Q: What does r²SCAN give for an O atom (bonded to 1 In and 2 Ga; 3.75 Å from the defect) at an O vacancy holding one H (charge -1; as H on metal; the missing O was bonded to 2 In and 1 Ga; nearest metals Ga at 1.6 Å, In at 2.1 Å, In at 2.7 Å, Ga at 3.5 Å and Ga at 3.6 Å) in a-InGaZnO<sub>4</sub> (cooling rate 270 K/ps) (remark: such values missed their lab check; a learned potential made the glass; it may ionize in a larger cell; metals trap two of the electrons, and in HSE06 such forms are almost never as stable as charge +1)?
A: The quadrupole coupling C_Q of ¹⁷O is 4.48 MHz and the field-gradient asymmetry η is 0.13.